First-principles data

In$_{2}$Al$_{3}$P$_{4}$Sb (R3m); DD-r2SCANH+SOC; calculated energy gap 1.26 eV